## Pd4Rb5K3S4Se4 in P1
mBEEF results
calculated E_gap: 1.48 eV

## NiB in Cmcm, C substituting for B, 8.33% C
vdW-DF results
near-Fermi-level density of states (DOS, window half-width ≈ 0.4 eV): 0.365 states/eV per atom

## Zn4PdCa2Si3 in P-4m2, substitutional Cd impurity at the Ca site, 1 in 8
r2SCAN+SOC results
near-Fermi-level density of states (DOS, window half-width ≈ 0.4 eV): 0.301 states/eV per atom

## ZnCd7Se5Te3 in Pm
r2SCAN results
unit-cell edge length a: 7.636 Å
unit-cell edge length b: 4.402 Å
unit-cell edge length c: 14.43 Å

## AgAu2(001) slab in I4/mmm, 18.4 Å film
r2SCAN+SOC results
near-Fermi-level density of states (DOS, window half-width ≈ 0.2 eV): 0.281 states/eV per atom

## Fe2CoNi in Pmmm
r2SCAN results
magnetization M: 1.96 μB per atom

## ZnAu8Hf2 in Immm
N12 results
remark: doubtful: it includes the strain energy of another functional's geometry
formation energy from the elements: -0.29 eV per atom

## SnGe7Se8 in Cm
r2SCAN+rVV10 results
ρ_calc: 5.407 g/cc
mean NN distance: 2.566 Å
unit-cell edge length a: 9.056 Å
unit-cell edge length b: 7.691 Å
unit-cell edge length c: 11.10 Å
conventional unit-cell parameter β: 90.03 °

## Ta5Zr3C8 in C2/m
HSE06 results
near-Fermi-level density of states (DOS, window half-width ≈ 0.4 eV): 0.224 states/eV per atom

## GaIrSc(100) slab in Pnma, 12.6 Å film
HSE06 results
remark: doubtful: it includes the strain energy of another functional's geometry
γ_surf: 1.60 J/m²

## ZrHfCl4Br4 in P2
LDA results
V/N: 27.2 Å³ per atom

## IrSr2O3(100) slab in Immm, 7.3 Å film
r2SCAN+D3(BJ) results
near-Fermi-level density of states (DOS, window half-width ≈ 0.2 eV): 0.403 states/eV per atom

## Y2Mg in P4/mmm
WC results
near-Fermi-level density of states (DOS, window half-width ≈ 0.2 eV): 1.387 states/eV per atom

## Sn2AlZr5 in C2/c, neutral Zr-on-Sn antisite, 32-atom cell
r2SCAN+SOC results
near-Fermi-level density of states (DOS, window half-width ≈ 0.4 eV): 0.891 states/eV per atom

## AlGa3P2As2 in Pm, substitutional Si impurity at the Ga site (site 3 of 3), 16.7% Si
TASK results
calculated widest band gap in the vicinity of the Fermi level: 1.789 eV
calculated energy gap between occupied and unoccupied states: 0.000 eV

## Cu3In2 in P-3m1, (0001) surface, 16.1 Å film
r2SCAN results
work function Φ: 4.21 eV